Relaxed structures from a DFT study of Si on Te's site in Mg3CdTe4 (P-43m)

They can include metastable forms and reference structures, such as a clean host or a free molecule. Learned potentials proposed many of the starting structures, and made any amorphous part.

A periodic cell (6 Cd, 18 Mg and 24 Te atoms), relaxed in DD-RSH-CAM:
48
Lattice="6.4584 -6.4584 6.4584 6.4584 -6.4584 -6.4584 6.4584 12.9167 0" pbc="T T T"
Te 8.112 -4.829 -4.815
Te 11.308 -1.64 -4.816
Te 8.099 1.621 -4.83
Te 11.259 4.828 -4.815
Mg 9.714 -6.456 -3.231
Mg 6.453 -3.252 -3.237
Mg 9.698 0.003 -3.245
Mg 6.467 3.196 -3.226
Mg 12.918 3.248 -3.238
Mg 9.658 6.473 -3.241
Te 8.135 -1.681 -1.667
Te 11.258 1.665 -1.655
Te 8.102 -8.091 -1.645
Te 11.328 -4.847 -1.638
Te 14.538 -1.616 -1.628
Te 4.855 1.59 -1.623
Te 8.081 4.828 -1.649
Te 11.268 8.093 -1.637
Cd 12.964 -6.548 0.003
Mg 9.712 -3.267 -0.018
Mg 16.128 -3.217 0.001
Cd 6.505 -0.089 0.004
Cd 12.824 -0.014 -0.002
Mg 3.272 3.198 0.015
Mg 9.671 3.247 -0.005
Mg 16.121 3.214 -0.008
Cd 12.914 6.448 0.004
Cd 6.448 6.494 -0.02
Mg 9.681 9.686 0.003
Te 11.269 -8.123 1.635
Te 8.111 -4.838 1.622
Te 4.829 -1.665 1.647
Te 8.11 1.62 1.619
Te 14.515 1.627 1.615
Te 11.26 4.826 1.639
Te 8.091 8.106 1.639
Te 11.261 -1.675 1.652
Mg 9.696 -6.467 3.227
Mg 6.479 -3.253 3.219
Mg 9.687 -0.003 3.226
Mg 6.498 3.222 3.225
Mg 12.916 3.236 3.216
Mg 9.673 6.469 3.23
Te 8.1 -8.101 4.811
Te 4.818 -4.815 4.811
Te 8.139 -1.685 4.807
Te 11.261 1.659 4.806
Cd 12.912 6.454 6.455

A periodic cell (6 Cd, 18 Mg, 1 Si and 23 Te atoms, charge +3, atomic moments summing to 0.4 μB), relaxed in HSE06:
48
Lattice="6.4584 -6.4584 6.4584 6.4584 -6.4584 -6.4584 6.4584 12.9167 0" pbc="T T T"
Te 11.211 4.807 -4.769
Te 11.199 -1.714 -4.694
Si 9.687 -3.685 -3.675
Mg 9.563 6.477 -3.276
Mg 9.894 -6.685 -3.196
Mg 9.604 0.13 -3.195
Mg 12.869 3.207 -3.229
Mg 5.964 -2.861 -2.89
Te 8.047 -8.039 -1.722
Te 11.226 -4.707 -1.726
Te 8.062 -1.62 -1.672
Te 4.832 1.501 -1.708
Te 17.671 1.673 -1.662
Te 8.077 4.73 -1.675
Te 14.579 -1.591 -1.61
Te 11.259 1.633 -1.628
Te 11.174 8.027 -1.627
Mg 3.441 3.237 -0.194
Cd 6.565 6.55 -0.249
Mg 15.976 3.176 -0.063
Mg 16.12 -3.221 0.006
Cd 12.838 -0.054 -0.018
Cd 6.468 0.018 0.037
Mg 9.716 3.238 0.01
Cd 12.878 6.438 -0.02
Mg 9.574 9.577 0.041
Mg 9.594 -3.184 0.051
Cd 13.073 -6.676 0.153
Te 11.114 -8.083 1.527
Te 4.843 -1.728 1.531
Te 8.029 -4.831 1.58
Te 14.49 -4.796 1.591
Te 11.228 -1.657 1.634
Te 8.125 1.6 1.613
Te 14.451 1.607 1.59
Te 11.267 4.843 1.634
Te 7.964 8.025 1.65
Mg 9.557 -6.446 3.172
Mg 6.432 -3.289 3.194
Mg 12.848 -3.248 3.201
Mg 9.662 -0.035 3.231
Mg 6.674 3.243 3.223
Mg 12.864 3.194 3.179
Mg 9.657 6.472 3.18
Te 8.085 -1.739 4.822
Te 11.2 1.633 4.81
Te 14.552 4.755 4.795
Cd 12.479 6.045 6.057

A periodic cell (6 Cd, 18 Mg, 1 Si and 23 Te atoms, charge +3, atomic moments summing to 0.4 μB), relaxed in DD-RSH-CAM with forces of up to 0.10 eV/Å left:
48
Lattice="6.4584 -6.4584 6.4584 6.4584 -6.4584 -6.4584 6.4584 12.9167 0" pbc="T T T"
Te 11.178 4.789 -4.768
Te 11.214 -1.729 -4.704
Si 9.71 -3.667 -3.664
Mg 9.557 6.462 -3.272
Mg 9.886 -6.666 -3.189
Mg 9.614 0.122 -3.215
Mg 12.854 3.226 -3.228
Mg 5.951 -2.889 -2.891
Te 8.051 -8.038 -1.726
Te 11.253 -4.731 -1.721
Te 8.088 -1.679 -1.711
Te 4.854 1.486 -1.708
Te 17.657 1.661 -1.662
Te 8.058 4.73 -1.684
Te 14.546 -1.582 -1.599
Te 11.222 1.666 -1.641
Te 11.158 8.022 -1.613
Cd 6.645 6.679 -0.363
Mg 3.46 3.192 -0.169
Mg 15.985 3.19 -0.061
Mg 16.071 -3.22 0.012
Cd 6.506 -0.037 0.019
Cd 12.81 0.005 -0.005
Mg 9.676 3.239 0.017
Cd 12.91 6.457 -0.001
Mg 9.584 9.602 0.045
Cd 13.09 -6.7 0.139
Mg 9.632 -3.205 0.056
Te 11.121 -8.084 1.539
Te 8.052 -4.81 1.602
Te 14.474 -4.814 1.599
Te 4.838 -1.723 1.554
Te 11.23 -1.653 1.633
Te 8.116 1.588 1.627
Te 14.459 1.636 1.613
Te 11.248 4.848 1.619
Te 7.98 8.055 1.659
Mg 9.572 -6.441 3.178
Mg 6.423 -3.296 3.208
Mg 12.834 -3.251 3.193
Mg 9.66 -0.055 3.232
Mg 6.67 3.238 3.233
Mg 12.839 3.22 3.178
Mg 9.642 6.448 3.188
Te 8.119 -1.782 4.827
Te 11.155 1.674 4.785
Te 14.556 4.753 4.785
Cd 12.475 6.012 6.069

A periodic cell (6 Cd, 18 Mg, 1 Si and 23 Te atoms, charge +3, atomic moments summing to 0.4 μB), relaxed in r2SCAN+rVV10:
48
Lattice="6.4584 -6.4584 6.4584 6.4584 -6.4584 -6.4584 6.4584 12.9167 0" pbc="T T T"
Te 11.213 4.795 -4.773
Te 11.211 -1.715 -4.717
Si 9.685 -3.67 -3.677
Mg 9.577 6.469 -3.284
Mg 9.854 -6.647 -3.216
Mg 9.616 0.108 -3.204
Mg 12.864 3.202 -3.225
Mg 5.988 -2.886 -2.911
Te 8.036 -8.034 -1.726
Te 11.232 -4.726 -1.706
Te 8.059 -1.615 -1.664
Te 4.822 1.501 -1.706
Te 17.666 1.67 -1.659
Te 8.096 4.706 -1.687
Te 14.578 -1.594 -1.608
Te 11.262 1.62 -1.628
Te 11.177 8.019 -1.623
Cd 6.653 6.611 -0.308
Mg 3.402 3.202 -0.162
Mg 15.974 3.184 -0.069
Mg 9.594 -3.185 0.05
Mg 16.115 -3.233 0.005
Cd 6.468 0.027 0.034
Cd 12.855 -0.041 -0.012
Mg 9.718 3.212 0.023
Cd 12.885 6.444 -0.011
Mg 9.594 9.597 0.048
Cd 13.056 -6.657 0.14
Te 11.113 -8.086 1.523
Te 4.841 -1.704 1.542
Te 8.024 -4.821 1.589
Te 14.489 -4.798 1.602
Te 11.228 -1.645 1.624
Te 8.122 1.592 1.628
Te 14.455 1.615 1.6
Te 11.26 4.844 1.623
Te 7.982 8.035 1.655
Mg 9.555 -6.45 3.17
Mg 6.417 -3.28 3.201
Mg 12.825 -3.249 3.195
Mg 9.656 -0.055 3.243
Mg 6.654 3.241 3.23
Mg 12.846 3.201 3.178
Mg 9.661 6.461 3.184
Te 8.071 -1.745 4.836
Te 11.203 1.626 4.811
Te 14.549 4.751 4.795
Cd 12.48 6.048 6.059

A periodic cell (6 Cd, 18 Mg, 1 Si and 23 Te atoms, charge +3, atomic moments summing to 0.4 μB), relaxed in r2SCAN+rVV10:
48
Lattice="6.4584 -6.4584 6.4584 6.4584 -6.4584 -6.4584 6.4584 12.9167 0" pbc="T T T"
Te 11.238 -1.691 -4.817
Te 11.232 4.79 -4.804
Mg 9.697 0.11 -3.261
Mg 12.902 3.184 -3.281
Mg 9.604 6.454 -3.277
Si 9.451 -3.492 -3.239
Mg 9.663 -6.538 -3.114
Mg 6.337 -3.225 -3.093
Te 4.844 1.524 -1.755
Te 14.558 -1.629 -1.65
Te 11.284 1.634 -1.654
Te 8.085 4.783 -1.656
Te 14.479 4.809 -1.657
Te 11.263 -4.763 -1.635
Te 8.152 -1.662 -1.637
Te 11.247 8.012 -1.646
Mg 3.538 3.517 -0.458
Mg 16.065 3.185 -0.052
Cd 6.505 6.485 -0.095
Mg 16.13 -3.241 -0.044
Cd 12.899 -0.016 -0.048
Mg 9.726 3.258 -0.041
Cd 12.85 6.395 0.006
Mg 9.643 9.611 -0.029
Cd 13.039 -6.642 0.141
Cd 6.307 0.083 0.139
Mg 9.695 -3.224 0.186
Te 11.268 -8.204 1.604
Te 8.033 -4.863 1.597
Te 14.527 -4.821 1.58
Te 4.703 -1.627 1.622
Te 8.12 1.617 1.559
Te 14.515 1.617 1.587
Te 8.063 8.054 1.61
Te 11.314 -1.618 1.658
Te 11.263 4.794 1.659
Mg 9.632 -6.513 3.125
Mg 6.398 -3.261 3.142
Mg 12.943 -3.236 3.197
Mg 9.711 0.041 3.178
Mg 6.59 3.229 3.194
Mg 12.898 3.172 3.187
Mg 9.66 6.442 3.18
Te 8.022 -1.611 4.691
Te 11.256 1.62 4.819
Te 14.582 4.77 4.766
Te 11.24 8.121 4.768
Cd 12.515 6.045 6.038

A periodic cell (6 Cd, 18 Mg, 1 Si and 23 Te atoms, charge -1, atomic moments summing to 0.3 μB), relaxed in r2SCAN+rVV10:
48
Lattice="6.4584 -6.4584 6.4584 6.4584 -6.4584 -6.4584 6.4584 12.9167 0" pbc="T T T"
Cd 6.683 -6.284 -6.292
Si 8.153 -4.747 -4.949
Te 11.279 -1.625 -4.852
Te 11.298 4.838 -4.88
Te 8.087 1.605 -4.84
Mg 12.904 3.266 -3.252
Mg 9.735 6.449 -3.254
Mg 9.418 -6.252 -3.206
Mg 6.67 -3.437 -3.206
Mg 12.864 -3.248 -3.235
Mg 9.676 -0.027 -3.226
Mg 6.476 3.212 -3.232
Te 14.532 -1.655 -1.651
Te 4.814 1.64 -1.67
Te 11.279 1.64 -1.653
Te 8.104 4.835 -1.652
Te 4.829 -4.83 -1.61
Te 11.263 -4.848 -1.599
Te 8.075 -1.623 -1.588
Te 14.546 4.802 -1.592
Mg 9.76 -9.692 0.006
Cd 12.883 -6.536 0.019
Mg 3.234 -3.179 -0.016
Mg 9.69 -3.221 0.018
Mg 16.139 -3.233 0.008
Cd 6.387 -0.003 0.011
Cd 12.923 0.009 -0.015
Mg 3.144 3.194 0.012
Mg 9.682 3.231 -0.01
Cd 12.903 6.442 0.023
Cd 6.471 6.461 0.011
Te 11.304 -1.626 1.641
Te 8.069 1.646 1.617
Te 14.568 1.629 1.626
Te 8.104 8.116 1.632
Te 11.369 -8.195 1.718
Te 8.078 -4.818 1.652
Te 4.689 -1.516 1.687
Te 11.255 4.808 1.655
Mg 9.694 -6.497 3.217
Mg 6.365 -3.193 3.201
Mg 9.673 0.011 3.209
Mg 12.926 3.22 3.23
Mg 9.68 6.477 3.248
Te 8.074 -1.621 4.763
Te 11.276 1.622 4.818
Te 14.533 4.823 4.806
Te 11.301 8.058 4.829
